DFT results

According to ωB97M-V/SMD//B3LYP-D4 with no outer waters, the [Bi(CH3N5)(OH)2(H2O)3]⁺ cation in water (distorted octahedral, singlet, ligand bound by 1 ring N, protonated at ring N; ligand, in any protonation state: 5-aminotetrazolate) has a Bi partial atomic charge (IAO) of 1.71 e, an intrinsic atomic orbital charge on the 5-aminotetrazolate ligand of 0.20 e, an average intrinsic atomic orbital (IAO) charge per coordinated water molecule of 0.07 e, a mean IAO fragment charge per hydroxido ligand of -0.56 e and a most positive IAO partial charge among the hydrogen atoms of 0.428 e.